First-principles data

Sc in place of Al paired with a vacancy of N at the 180° domain wall on (10-10) in wurtzite AlN, the zigzag inversion boundary IDB*, charge +1, defect at (0.333, 0.667, 0) and (0.333, 0.667, 0.5) of the non-polar parent's cell, one defect per 93 Å² of wall | r2SCAN+rVV10 | shortest bond of Sc (at its best place at the wall): 2.00 Å | Bader charge of Sc (at its best place at the wall): 1.85 e | shortest bond of Sc (in its preferred domain): 2.01 Å | Bader charge of Sc (in its preferred domain): 1.80 e